DFT results

* (100)-oriented anatase TiO2 surface, 7.6 Å slab: GGA-PBE specific surface energy 0.5 J/m² [observed: TiO2 (anatase, I41/amd): mean surface energy 0.7 J/m²]
* (10-10)-oriented hexagonal Ta5NbN6 surface (space group P-62m), 13.5 Å slab: GGA-PBEsol specific surface energy 3.5 J/m²
* (100)-oriented orthorhombic TaTiRu2 surface (space group Pmma), 6.6 Å slab: GGA-PBEsol specific surface energy 2.6 J/m²
* (110)-oriented B2 PtAl surface (space group Pm-3m), 6.6 Å slab: MEAM (force field) specific surface energy 1.9 J/m²
* (11-20)-oriented rhombohedral TaNbCN surface (space group R3m), 4.7 Å slab: GGA-PBE (remark: doubtful: it includes the strain energy of another functional's geometry) specific surface energy 2.9 J/m²
* (010)-oriented orthorhombic GeSiO4 surface (space group Cmmm), 9.2 Å slab: rigid-ion Morse (force field) specific surface energy 2.0 J/m²
* (001)-oriented eta-AuSn4 surface (space group Ccce), 13.1 Å slab: PET-OMat-S (machine-learned potential) specific surface energy 0.4 J/m²
* ZrTiSi2 (space group Pmn21), (100) surface, 5.6 Å film: LDA (remark: doubtful: it includes the strain energy of another functional's geometry) specific surface energy 2.2 J/m²
* (11-20)-oriented rhombohedral ZrRuN2 surface (space group R-3m), 5.0 Å slab: GGA-PBE specific surface energy 2.8 J/m²
* (10-10)-oriented w-AlN surface, 8.1 Å slab: LDA (remark: doubtful: it includes the strain energy of another functional's geometry) specific surface energy 2.6 J/m²
* (110)-oriented orthorhombic LiSi2N3 surface (space group Cmc21), 13.8 Å slab: LAK (remark: doubtful: it includes the strain energy of another functional's geometry) specific surface energy 1.8 J/m²
* MoAlB MAB phase (space group Cmcm), (001) surface, 6.2 Å film: GGA-PBE (remark: doubtful: it includes the strain energy of another functional's geometry) specific surface energy 2.7 J/m²
* (001)-oriented monoclinic AgAl3 surface (space group C2/m), 4.8 Å slab: PET-OMat-S (machine-learned potential) specific surface energy 0.7 J/m²
* TiVO4 (space group Cmmm), (010) surface, 9.7 Å film: PET-OMat-S (machine-learned potential) specific surface energy 0.6 J/m²
* (0001)-oriented beta-Si3N4 surface (space group P63/m), 7.3 Å slab: r²SCAN (remark: doubtful: it includes the strain energy of another functional's geometry) specific surface energy 3.0 J/m² [observed: Si3N4 (phase not stated): mean surface energy 1.8 J/m² (powder, clean, not oxidised)]
* (100)-oriented orthorhombic TaNbP2 surface (space group Imm2), 5.0 Å slab: PET-OMat-S (machine-learned potential) specific surface energy 2.6 J/m²
* (11-20)-oriented rhombohedral Ga5P2As3 surface (space group R3m), 6.0 Å slab: PET-OMat-S (machine-learned potential) specific surface energy 0.6 J/m²
* (100)-oriented monoclinic CoNiSi2 surface (space group P21), 8.8 Å slab: GGA-PBE (remark: doubtful: it includes the strain energy of another functional's geometry) specific surface energy 1.9 J/m²
* (100)-oriented orthorhombic TaNbN2 surface (space group Imm2), 5.9 Å slab: GGA-PBE specific surface energy 2.9 J/m²
* (001)-oriented C54 TiSi2 surface (space group Fddd), 6.4 Å slab: LDA (remark: doubtful: it includes the strain energy of another functional's geometry) specific surface energy 2.3 J/m²
* (100)-oriented orthorhombic HfTaSi4 surface (space group Pmma), 5.4 Å slab: PET-OMat-S (machine-learned potential) specific surface energy 1.6 J/m²
* (11-20)-oriented trigonal TiMoC surface (space group P3m1), 7.5 Å slab: GGA-PBE specific surface energy 3.0 J/m²
* (10-10)-oriented rhombohedral ZrTiN2 surface (space group R-3m), 4.5 Å slab: PET-OMat-S (machine-learned potential) specific surface energy 2.5 J/m²
* (001)-oriented cubic ZrC surface, 11.7 Å slab: r²SCAN specific surface energy 1.7 J/m² [observed: ZrC (Fm-3m): mean surface energy 0.9 J/m²]
* low quartz (SiO2), (0001) slab, 12.7 Å slab: GGA-PBEsol specific surface energy 2.4 J/m² [observed: SiO2 (quartz, P3121): mean surface energy 0.78 J/m² (powder)]
* (110)-oriented zinc-blende AlAs surface (space group F-43m), 22.3 Å slab: PBE+D3(BJ) specific surface energy 1.0 J/m²
* MgS (space group P63mc), (10-10) surface, 10.4 Å film: SevenNet-0 (machine-learned potential) specific surface energy 0.7 J/m²
* (111)-oriented cubic Cs2GeI6 surface (space group Fm-3m), 6.5 Å slab: GGA-PBE (remark: doubtful: it includes the strain energy of another functional's geometry) specific surface energy 0.0 J/m²
* (001)-oriented β-NbNO surface, 7.7 Å slab: MACE-MPA-0 (machine-learned potential) specific surface energy 1.1 J/m²
* (010)-oriented monoclinic Ga3Sn surface (space group Cm), 10.5 Å slab: GGA-PBE specific surface energy 0.3 J/m²
* (11-20)-oriented rhombohedral GaBAs2 surface (space group R3m), 11.2 Å slab: GGA-PBE specific surface energy 0.4 J/m²
* YMn2GeC (space group Cmcm), (100) surface, 3.7 Å film: GGA-PBEsol specific surface energy 2.2 J/m²